First-principles data

Compound, Symmetry, Theory, Remark, ω_max(Γ) [cm-1]
Cu2PtAl3, No. 123, EAM (force field), doubtful: it relaxed to a cell whose proportions differ from the given one's by over 8%; without LO-TO splitting, 288